DFT results

Within HSE, K3NaAu2As2 (space group Pm) (at 4 GPa) is found to have a calculated band gap Eg of 1.38 eV.